According to r2SCAN + T-matrix and Boltzmann transport, the point defect Fe$_\text{Al}$ in alpha-alumina (1 × 10^20 defects per cm^3, each with charge +2 and 3 unpaired electrons, no scattering by free carriers, mean over crystal directions) (remark: this method missed its lab check on dopants that give free carriers; the defect's scattering is probably a little low; leaves out scattering by the defect's spin or reorientation) has a lattice thermal conductivity at 300 K (with only the defect's force-constant change) of 35.6 W/(m K). At the r2SCAN + T-matrix and Boltzmann transport level, Si on Ga's site in α-Ga2O3 (R-3c) (charge +1, no free-carrier scattering, 1e20 defects/cm³) (remark: this method missed its lab check on dopants that give free carriers; the defect's scattering is probably a little low) shows a lattice thermal conductivity at 300 K (perpendicular to c) of 15.1 W/(m K) and a lattice thermal conductivity at 300 K (along c) of 15.9 W/(m K). According to r2SCAN + T-matrix and Boltzmann transport, the point defect P$_\text{C}$ in β-silicon carbide (defect charge +1, carrier-phonon scattering not included) (remark: this method missed its lab check on dopants that give free carriers; the defect's scattering is probably a little low; may not be converged in the phonon mesh) has a lattice thermal conductivity at 300 K (1e17 defects/cm³) of 504 W/(m K), a lattice thermal conductivity at 300 K (1e18 defects/cm³) of 498 W/(m K), a lattice thermal conductivity at 300 K (1e19 defects/cm³) of 455 W/(m K), a lattice thermal conductivity at 300 K (1e20 defects/cm³) of 328 W/(m K) and a lattice thermal conductivity at 300 K (1e21 defects/cm³) of 182 W/(m K). At the PBEsol (partly with r2SCAN force constants) + T-matrix and Boltzmann transport level, the point defect Sb$_\text{Si}$ in diamond cubic silicon (defect charge +1, carrier-phonon scattering not included) (remark: the same calculation in r2SCAN missed its lab check on dopants that give free carriers) shows a lattice thermal conductivity at 300 K (1e17 defects/cm³) of 131 W/(m K), a lattice thermal conductivity at 300 K (1e18 defects/cm³) of 126 W/(m K), a lattice thermal conductivity at 300 K (1e19 defects/cm³) of 107 W/(m K), a lattice thermal conductivity at 300 K (1e20 defects/cm³) of 63.7 W/(m K) and a lattice thermal conductivity at 300 K (1e21 defects/cm³) of 22.9 W/(m K). According to r2SCAN + T-matrix and Boltzmann transport, the point defect Sb$_\text{Ga}$ in wurtzite gallium nitride (P6$_{3}$mc) (direction-averaged, q = +2, n$_{def}$ = 1e20 cm⁻³, carrier-phonon scattering not included) (remark: this method missed its lab check on dopants that give free carriers) has a lattice thermal conductivity at 300 K (with only the defect's mass change) of 163 W/(m K). At the PBEsol (partly with r2SCAN force constants) + T-matrix and Boltzmann transport level, V_N in β-silicon nitride (+1 charged defects on the threefold-axis N site (2c), phonon scattering by free carriers not included, mean over crystal directions) (remark: the same calculation in r2SCAN missed its lab check on dopants that give free carriers; the defect's scattering is probably a little low; this method makes the pure crystal's conductivity far too high; a lower structure may have been missed; this charge state may not be the stable one) shows a lattice thermal conductivity at 300 K (1e17 defects/cm³) of 163 W/(m K), a lattice thermal conductivity at 300 K (1e18 defects/cm³) of 160 W/(m K), a lattice thermal conductivity at 300 K (1e19 defects/cm³) of 143 W/(m K), a lattice thermal conductivity at 300 K (1e20 defects/cm³) of 88.1 W/(m K) and a lattice thermal conductivity at 300 K (1e21 defects/cm³) of 35.8 W/(m K). At the PBEsol (partly with r2SCAN force constants) + T-matrix and Boltzmann transport level, the point defect As$_\text{O}$ in B1 magnesium oxide (defect charge -1, concentration 1e20 cm⁻³, carrier-phonon scattering not included) (remark: the same calculation in r2SCAN missed its lab check on dopants that give free carriers) shows a lattice thermal conductivity at 300 K (with only the defect's mass change) of 45.2 W/(m K). At the HSE06 (partly with r2SCAN force constants) + T-matrix and Boltzmann transport level, the point defect B$_\text{Be}$ in bromellite (beryllium oxide) (off-centre B configuration, q = -1, n$_{def}$ = 1 × 10^20 cm^-3, phonon–electron scattering omitted) (remark: the same calculation in r2SCAN missed its lab check on dopants that give free carriers; the defect's scattering is probably a little low) shows a lattice thermal conductivity at 300 K (perpendicular to c) of 137 W/(m K) and a lattice thermal conductivity at 300 K (along c) of 159 W/(m K). According to PBEsol (partly with r2SCAN force constants) + T-matrix and Boltzmann transport, the point defect O$_\text{P}$ in cubic boron phosphide (defect charge +1, concentration 1e20 cm⁻³, carrier-phonon scattering not included) (remark: the same calculation in r2SCAN missed its lab check on dopants that give free carriers) has a lattice thermal conductivity at 300 K (free paths limited by boundaries to 20 nm) of 26.3 W/(m K), a lattice thermal conductivity at 300 K (free paths limited by boundaries to 100 nm) of 59.2 W/(m K) and a lattice thermal conductivity at 300 K (free paths limited by boundaries to 1000 nm) of 112 W/(m K). According to r2SCAN + T-matrix and Boltzmann transport, the point defect Ca$_\text{In}$ in indium gallium zinc oxide (R3m) (orientationally averaged, ordered configuration, 1×10²⁰ cm⁻³ defects in the -1 charge state, without scattering by free carriers) (remark: this method missed its lab check on dopants that give free carriers; the defect's scattering is probably a little low; the real, disordered material conducts heat much less well) has a lattice thermal conductivity at 300 K (free paths limited by boundaries to 20 nm) of 5.44 W/(m K), a lattice thermal conductivity at 300 K (free paths limited by boundaries to 100 nm) of 9.63 W/(m K) and a lattice thermal conductivity at 300 K (free paths limited by boundaries to 1000 nm) of 16.3 W/(m K). According to HSE06 (partly with r2SCAN force constants) + T-matrix and Boltzmann transport, the point defect F$_\text{C}$ in carbon (Fd$\bar{3}$m) (defect charge +2, spin moment 1 μ$_{B}$, phonon-electron scattering not included) (remark: the same calculation in r2SCAN missed its lab check on dopants that give free carriers; leaves out scattering by the defect's spin or reorientation; from a small supercell, whose images affect the defect strongly) has a lattice thermal conductivity at 300 K (1e17 defects/cm³) of 2590 W/(m K), a lattice thermal conductivity at 300 K (1e18 defects/cm³) of 2420 W/(m K), a lattice thermal conductivity at 300 K (1e19 defects/cm³) of 1660 W/(m K) and a lattice thermal conductivity at 300 K (1e20 defects/cm³) of 645 W/(m K). According to r2SCAN + T-matrix and Boltzmann transport, the point defect Sb$_\text{Al}$ in 2H-aluminum nitride (q = -2, w/o free-carrier scattering, directional avg.) (remark: this method missed its lab check on dopants that give free carriers; the defect's scattering is probably a little low) has a lattice thermal conductivity at 300 K (1e17 defects/cm³) of 341 W/(m K), a lattice thermal conductivity at 300 K (1e18 defects/cm³) of 316 W/(m K), a lattice thermal conductivity at 300 K (1e19 defects/cm³) of 216 W/(m K) and a lattice thermal conductivity at 300 K (1e20 defects/cm³) of 81.5 W/(m K). According to PBEsol (partly with r2SCAN force constants) + T-matrix and Boltzmann transport, the point defect Co$_\text{Al}$ in cubic aluminum arsenide (defect charge -1, spin moment 3 μ$_{B}$, concentration 1·10²⁰ cm⁻³, neglecting scattering by free electrons and holes) (remark: the same calculation in r2SCAN missed its lab check on dopants that give free carriers; the defect's scattering is probably a little low; leaves out scattering by the defect's spin or reorientation) has a lattice thermal conductivity at 300 K (with only the defect's force-constant change) of 59.5 W/(m K). At the r2SCAN + T-matrix and Boltzmann transport level, the point defect S$_\text{N}$ in zinc-blende boron nitride (defect charge +1, concentration 1e20 cm⁻³, carrier-phonon scattering not included) (remark: this method missed its lab check on dopants that give free carriers; the defect's scattering is probably a little low) shows a lattice thermal conductivity at 300 K (with only the defect's force-constant change) of 693 W/(m K). At the PBEsol (partly with r2SCAN force constants) + T-matrix and Boltzmann transport level, B on In's site in bixbyite In2O3 (Ia-3) (C2-symmetric In site, neutral, B relaxed off the site, like an interstitial beside a vacancy) (remark: the same calculation in r2SCAN missed its lab check; rough, as it's largely extrapolated to long waves) shows a lattice thermal conductivity at 300 K (1e21 defects/cm³) of 4.31 W/(m K). According to PBEsol (partly with r2SCAN force constants) + T-matrix and Boltzmann transport, the point defect Li$_\text{i}$ in zincite (zinc oxide) (defect charge +1, concentration 1e20 cm⁻³, carrier-phonon scattering not included) (remark: the same calculation in r2SCAN missed its lab check on dopants that give free carriers; the defect's scattering is probably a little low) has a lattice thermal conductivity at 300 K (perpendicular to c) of 34.8 W/(m K) and a lattice thermal conductivity at 300 K (along c) of 38.8 W/(m K).